Simulation summary

With PW91, we obtain for Ga4AlP2Bi3 (space group R3m) an atomic volume of 28.6 Å³/atom. With RPBE, we obtain for cobalt silicide (Co2Si) (space group Pnma) (without spin polarization) (remark: doubtful: it includes the strain energy of another functional's geometry) an energy relative to the ferromagnetically initialized state of 6.73 meV per Co atom.